Calculated properties

With r2SCAN+rVV10, we obtain for Li₂BaIr(131) in Cmcm a surface energy γ of 0.35 J m⁻².
Calculations on HgGeF₆ in P4₂/m with r2SCAN yield a magnetic moment per atom of 0.00 Bohr magnetons per atom.
Calculations on CoBO3 in Ama2 with r2SCAN yield an elastic shear modulus of 84 GPa and an elastic modulus (E) of 213 GPa.
With r2SCAN, we obtain for Sr2Pb3Si3O11 in P-6 a magnetic moment per atom of 0.00 Bohr magnetons per atom.
With r2SCAN+rVV10, we obtain for Li₃Ti₂V₃FeCo₄Ge₅ in Imm2 a V/N of 12.4 Å^3/atom.
With r2SCAN+DMFT at 600 K with no U on the anions, paramagnetic, at long wavelengths, we obtain for TiTaO4 in Pc (double counting: following, bands: r2scan, kelvin: 600, wavelength: 633) a long-wavelength index of refraction from dynamical mean-field theory of 2.89.
Calculations on Al₂TiSn₃Ta₂O₁₆ in P2 with MPB, on r2SCAN with the gap of HSE06 yield a minimum wavelength for anomalous GVD in a waveguide of 623 nm.
Calculations on La₃Ti₂Ge₄N₁₁ in P4bm with r2SCAN yield an elastic shear modulus of 58 GPa and an elastic modulus (E) of 148 GPa.
With r2SCAN, we obtain for HfMoB₄ in P6/mmm a computed band gap of 0.00 eV.
Calculations on PtSiS in Pca2₁ with r2SCAN+rVV10 yield a compression modulus of 162 GPa.
With r2SCAN+U, we obtain for BaPbFeNbO₆ in Aem2 a computed minimum vertical gap between the valence and conduction bands of 2.58 eV.
Calculations on CsSbTe₄ in C2/c with r2SCAN+rVV10 yield a V/N of 41.3 Å^3/atom.